Formula & Space group & System & Method & Result \\
\hline
WS2, doped with 10^20.62 cm⁻³ Ta, grown at 1100 °C with anion share 0.65 & - & - & HSE06 defect energies in mass action & decimal logarithm of the hole number density per cubic centimetre 20.62; supersaturation of the dopant -0.0962 eV \\
triclinic Cl2 O3 Rb1 Se1 Y1 & #2 & - & r2SCAN & volume per atom 24.2 Å^3/atom \\
hexagonal Bi1 Pt2 Sb1 & #187 & - & r2SCAN+rVV10 & density 13.79 g/cc; energy relative to competing phases 23 meV per atom; cohesive energy 4.73 eV/atom; density of states at the Fermi level 0.46 per eV per atom \\
Er3Ni2Bi3 & Imm2 & (010) surface & RPBE & C adsorption energy (RPBE) 3.57 eV; RPBE adsorption energy of CH$_{3}$ 0.33 eV; C adsorption energy minus CH$_{3}$ adsorption energy (RPBE) 3.24 eV \\